Computed values

When the reaction O-[C4H12NSi]* + Hf(NMe2)4 → O-Hf(NMe2)3* + [C4H12NSi]NMe2 (Hf(NMe2)4 = tetrakis(dimethylamido)hafnium) at a full inhibitor layer of bis(dimethylamino)dimethylsilane (bound by SiMe2(NMe2)2 + H* → SiC4H12N* + C2H7N; 2.1 per nm²), less one molecule per cell, on amorphous SiO2 with 4.1 OH per nm² (1.45 nm² cell) is calculated with r2SCAN+rVV10 (remark: one patch of a glass that a learned potential made; the reference layer relaxed to a lower form; the slab has a lower form), the Bader atomic charge of the O atom taking part in the reaction, at the transition state is -1.68 e, the Bader atomic charge of the Si atom taking part in the reaction, at the transition state is 3.06 e, the Bader atomic charge of the Hf atom taking part in the reaction, at the transition state is 2.42 e and the Bader atomic charge of the N atom taking part in the reaction, at the transition state is -1.27 e.

We ran r2SCAN+rVV10 on the reaction O-[C3H9Si]* + MoO2Cl2 → O-MoO2Cl* + [C3H9Si]Cl at a full inhibitor layer of (diethylamino)trimethylsilane (bound by SiMe3(NEt2) + H* → SiC3H9* + C4H11N; 2.7 per nm²), less one molecule per cell, on non-crystalline Al₂O₃ with 7.2 surface OH groups per square nanometer (1.11 nm² cell) (remark: one patch of a glass that a learned potential made; the slab has a lower form) and found that its Bader atomic charge of the O atom taking part in the reaction, at the transition state is -1.38 e, its Bader atomic charge of the Si atom taking part in the reaction, at the transition state is 2.92 e, its Bader atomic charge of the Mo atom taking part in the reaction, at the transition state is 2.60 e and its Bader atomic charge of the Cl atom taking part in the reaction, at the transition state is -0.66 e.

We ran r2SCAN+rVV10 on the reaction O-H* + HfCp2Me2 → O-Hf(C5H5)Me2* + CpH (HfCp2Me2 = bis(cyclopentadienyl)dimethylhafnium) at a full inhibitor layer of butanethiol (bound by BuSH + OH* → C4H9S* + H2O; 3.3 per nm²), less one molecule per cell, on non-crystalline HfO₂ with 6.7 surface OH groups per square nanometer (1.19 nm² cell) (remark: one patch of a glass that a learned potential made) and found that its Bader atomic charge of the O atom taking part in the reaction, at the transition state is -1.29 e, its Bader atomic charge of the H atom taking part in the reaction, at the transition state is 0.43 e, its Bader atomic charge of the Hf atom taking part in the reaction, at the transition state is 2.32 e and its Bader atomic charge of the C atom taking part in the reaction, at the transition state is -0.19 e.

We ran r2SCAN+rVV10 on the reaction RuO4 → RuO3* + O* at a full inhibitor layer of butyl(dimethylamino)dimethylsilane (bound by SiMe2(nBu)(NMe2) → SiC8H20N* + ½ H2; 1.9 per nm²), less one molecule per cell, on clean (0001) surface of ruthenium (1.57 nm² cell) (remark: an unconfirmed saddle) and found that its Bader atomic charge of the O atom taking part in the reaction, at the transition state is -0.97 e.